Computed values

rVV10 gives As2SSe2 (R-3m) (remark: without LO-TO splitting) a highest Γ-point phonon frequency of 246 cm-1. optB88-vdW predicts that LaOBr (lanthanum oxybromide) (P4/nmm) (P = 1.5 GPa) (remark: without LO-TO splitting) has a highest Γ-point phonon frequency of 441 cm-1. HSE06 gives MoV3Si2 (Cmmm) (remark: without LO-TO splitting) a highest Γ-point phonon frequency of 409 cm-1. r2SCAN predicts that Sn2AuCu2Ag (I4mm) (remark: without LO-TO splitting) has a highest Γ-point phonon frequency of 176 cm-1. PET-OMat-S (machine-learned potential) gives CuGdO2 (P63/mmc) (P = 4.5 GPa) (remark: without LO-TO splitting) a highest Γ-point phonon frequency of 730 cm-1. PBEsol predicts that LuRbTe2 (R-3m) (fixed CsLuTe2 cell) (remark: without LO-TO splitting) has a highest Γ-point phonon frequency of 141 cm-1. B1WC gives KCsAsH (P3m1) (fixed CsKPH cell) (remark: without LO-TO splitting) a highest Γ-point phonon frequency of 1932 cm-1. r2SCAN gives OsYNaH6 (F-43m) (P = 8 GPa) (remark: without LO-TO splitting) a highest Γ-point phonon frequency of 2045 cm-1. HSE06 predicts that HfCuPd3Zn (R3m) (remark: without LO-TO splitting) has a highest Γ-point phonon frequency of 347 cm-1. BEEF-vdW gives Sn2Pb2SSe3 (Pmm2) (ε_[010] = +0.75%, uniaxial) (remark: without LO-TO splitting) a highest Γ-point phonon frequency of 186 cm-1. GFN1-xTB (tight binding) predicts that hcp silver ((11-20) plane strained biaxially by +2%) (remark: without LO-TO splitting) has a highest Γ-point phonon frequency of 143 cm-1. HSE12s gives PbAlMn2 (I4mm) (remark: doubtful: differences from other cells or methods may come from unequal k-meshes, smearings or other settings; without LO-TO splitting) a highest Γ-point phonon frequency of 356 cm-1. PET-MAD-S 1.6 (machine-learned potential) gives SnPtLi2 (F-43m) (remark: without LO-TO splitting) a highest Γ-point phonon frequency of 390 cm-1. HSE06 predicts that Mg2BN2I (C2/c) (remark: without LO-TO splitting) has a highest Γ-point phonon frequency of 1726 cm-1. HSE06 predicts that PbHgCu2S4 (I-42m) ((001) plane strained biaxially by +1%) (remark: without LO-TO splitting) has a highest Γ-point phonon frequency of 314 cm-1. HISS predicts that NiAs-type PtSn (P63/mmc) (remark: without LO-TO splitting) has a highest Γ-point phonon frequency of 198 cm-1. PBEsol predicts that Zn4CdSe5 (R3m) ((0001) plane strained biaxially by -2.25%) (remark: without LO-TO splitting) has a highest Γ-point phonon frequency of 245 cm-1. SevenNet-l3i5 (machine-learned potential) predicts that SnCSi (Imm2) (remark: without LO-TO splitting) has a highest Γ-point phonon frequency of 607 cm-1. PBEsol predicts that AuIrTa (Imm2) (remark: without LO-TO splitting) has a highest Γ-point phonon frequency of 176 cm-1. HSE06 gives ZnYSi (I41md) (remark: without LO-TO splitting) a highest Γ-point phonon frequency of 364 cm-1. r2SCAN gives GaInTeS5 (P1) (remark: without LO-TO splitting) a highest Γ-point phonon frequency of 387 cm-1. HSE06 gives V3NbC4 (Pmm2) (remark: without LO-TO splitting) a highest Γ-point phonon frequency of 717 cm-1. PBEsol predicts that Zn4Cd2S3Se3 (P3m1) ((10-10) plane strained biaxially by +1%, remaining dimensions unchanged) (remark: without LO-TO splitting) has a highest Γ-point phonon frequency of 312 cm-1. r2SCAN predicts that Zn4HgS4Se (Imm2) (remark: without LO-TO splitting) has a highest Γ-point phonon frequency of 319 cm-1. PBEsol predicts that NbSrNO2 (I4cm) (ε = +1% along [110], all other strain components zero) (remark: without LO-TO splitting) has a highest Γ-point phonon frequency of 901 cm-1. PBEsol gives AlGa2Ir3 (P4/mmm) (remark: without LO-TO splitting) a highest Γ-point phonon frequency of 376 cm-1. PBEsol predicts that AlW2Ta2 (I4/mmm) (fixed Ta2W2Cu cell) (remark: without LO-TO splitting) has a highest Γ-point phonon frequency of 337 cm-1. r²SCAN+D3(BJ) gives Sn3S2Se4 (P3m1) (remark: without LO-TO splitting) a highest Γ-point phonon frequency of 325 cm-1. PBEsol gives AlKO3 (P4mm) (remark: without LO-TO splitting) a highest Γ-point phonon frequency of 710 cm-1. r2SCAN predicts that BiSc2O2 (I4/mmm) (fixed Y2BiO2 cell) (remark: without LO-TO splitting) has a highest Γ-point phonon frequency of 490 cm-1. r²SCAN+rVV10 gives ReNCl4 (rhenium nitride tetrachloride) (I4) (P = 2 GPa) (remark: without LO-TO splitting) a highest Γ-point phonon frequency of 1036 cm-1. r2SCAN gives Sn3AsO4F3 (R3) (fixed Sn3PO4F3 cell) (remark: without LO-TO splitting) a highest Γ-point phonon frequency of 852 cm-1.